Simulation summary

Mn2Co4AlGe (P4/nmm), 2 + 2 superlattice
functional: PET-OMat-S (machine-learned potential)
cell volume per atom: 11.6 Å³/atom

Sr2Mg2BiSb (I4mm), 1 + 1 superlattice
functional: DFT-r2SCAN
cell volume per atom: 30.5 Å³/atom